DFT results

formula & system & functional & remark & result \\
\hline
CH2NH adsorbed on Si-terminated C49-TiSi2(021) (axes a < c < b) & - & rev-vdW-DF2 & the surface itself rearranges & minimum bond length from adsorbed-species carbon to surface silicon 1.90 Å; minimum bond length from adsorbed-species nitrogen to surface titanium 2.19 Å; C-H bond length of the adsorbed species 1.10 Å; C-N bond length of the adsorbed species 1.49 Å; N-H bond length of the adsorbed species 1.03 Å \\
cyclo[C(CHCH3)CHCHCHCH] adsorbed on Si-terminated CoSi2(111) & - & rev-vdW-DF2 & - & minimum bond length from adsorbed-species carbon to surface silicon 1.96 Å; minimum bond length from adsorbed-species carbon to surface cobalt 2.29 Å; longest carbon-carbon bond length in the adsorbate 1.52 Å \\
CHNH$_{2}$ adsorbed on Si-terminated IrSi(011) (axes b < a < c) & - & rev-vdW-DF2 & - & minimum bond length from adsorbed-species carbon to surface silicon 1.89 Å; minimum bond length from adsorbed-species carbon to surface iridium 2.17 Å; minimum bond length from adsorbed-species nitrogen to surface silicon 1.99 Å; C-H bond length of the adsorbed species 1.10 Å; C-N bond length of the adsorbed species 1.52 Å; N-H bond length of the adsorbed species 1.03 Å \\
CH$_{3}$NC(CH$_{2}$)N adspecies on the Si termination of NiSi$_{2}$(111) & - & rev-vdW-DF2 & - & minimum bond length from adsorbed-species carbon to surface silicon 2.08 Å; minimum bond length from adsorbed-species nitrogen to surface silicon 1.74 Å; minimum bond length from adsorbed-species nitrogen to surface nickel 2.12 Å; C-C bond length of the adsorbed species 1.48 Å; maximum C-N bond length within the adsorbate 1.46 Å \\
CH2C(CH)CH2 adsorbed on Ru/Si-terminated CsCl-type RuSi(110) & - & rev-vdW-DF2 & - & minimum bond length from adsorbed-species carbon to surface silicon 1.87 Å; minimum bond length from adsorbed-species carbon to surface ruthenium 2.19 Å; maximum C-H bond length within the adsorbate 1.10 Å; longest carbon-carbon bond length in the adsorbate 1.47 Å \\
CH$_{2}$CHCH adsorbed on the Si-terminated (10$\bar{1}$1) surface of hexagonal MoSi$_{2}$ & - & rev-vdW-DF2 & - & minimum bond length from adsorbed-species carbon to surface silicon 1.88 Å; minimum bond length from adsorbed-species carbon to surface molybdenum 2.59 Å; maximum C-H bond length within the adsorbate 1.11 Å; longest carbon-carbon bond length in the adsorbate 1.49 Å \\
CH2N adsorbed on Ni/Si-terminated NiSi(111) & - & rev-vdW-DF2 & - & minimum bond length from adsorbed-species carbon to surface silicon 1.98 Å; minimum bond length from adsorbed-species nitrogen to surface silicon 1.78 Å; C-H bond length of the adsorbed species 1.10 Å; C-N bond length of the adsorbed species 1.48 Å \\
CH$_{3}$CCH adsorbed on Si-terminated MnP-type RhSi(011) (axes b < a < c) & - & rev-vdW-DF2 & - & minimum bond length from adsorbed-species carbon to surface silicon 1.87 Å; minimum bond length from adsorbed-species carbon to surface rhodium 2.32 Å; C-H bond length of the adsorbed species 1.10 Å; longest carbon-carbon bond length in the adsorbate 1.51 Å \\
CH3C(CH2)NCCH adsorbed on Co/Si-terminated CoSi(100) & - & rev-vdW-DF2 & - & minimum bond length from adsorbed-species carbon to surface silicon 1.89 Å; minimum bond length from adsorbed-species carbon to surface cobalt 1.92 Å; longest carbon-carbon bond length in the adsorbate 1.51 Å; maximum C-N bond length within the adsorbate 1.36 Å \\
surface-bound CH$_{3}$C(CH$_{2}$)(CH$_{3}$)N on silicon-terminated tetragonal WSi$_{2}$(112) & - & rev-vdW-DF2 & - & minimum bond length from adsorbed-species carbon to surface silicon 1.94 Å; minimum bond length from adsorbed-species nitrogen to surface silicon 1.83 Å; minimum bond length from adsorbed-species nitrogen to surface tungsten 2.22 Å; longest carbon-carbon bond length in the adsorbate 1.55 Å; C-N bond length of the adsorbed species 1.54 Å \\
CF on the bare p(2×2)-reconstructed Si(100) surface with buckled dimers & molecular adsorbate, areal density 0.85 nm⁻² & r²SCAN+rVV10 & at best metastable, as a reacted form is lower in r2SCAN+rVV10 & min. d(C–Si), adsorbate C to surface Si 1.83 Å; largest C-F bond length change, adsorbed minus free molecule 0.053 Å \\
CCCCC adsorbed on Si-terminated PtSi(011) (axes b < a < c) & - & rev-vdW-DF2 & - & minimum bond length from adsorbed-species carbon to surface silicon 1.81 Å; longest carbon-carbon bond length in the adsorbate 1.36 Å \\